crystal  symmetry  case  functional  remark  result
tetragonal RuTaBaAs$_{2}$  I-4m2  -  mBEEF  -  formation energy from the elements -0.73 eV atom⁻¹
cubic IrRh$_{3}$  Pm-3m  ε_[001] = -1.5%, uniaxial  GAM  without LO-TO splitting  highest phonon wavenumber at q = 0 (without LO–TO splitting) 246 cm⁻¹
α-GaLiO$_{2}$  -  -  SevenNet-l3i5 (machine-learned potential)  -  ω$_{max}$(Γ) of the simulation cell 557.3 cm⁻¹
cubic Pb$_{3}$HgS$_{4}$  P-43m  -  MS1  doubtful: the gap is so narrow that the bands may be inverted  directionally averaged hole effective mass (harmonic mean) 0.867 m0